First-principles data

HSE06 run on Rb2Bi2SnS6 [P-3] finished: calculated band gap = 2.14 eV